monoclinic LaYO$_3$ (space group Cm)
functional: DFT (r2SCAN)
formation energy: -3.75 eV/atom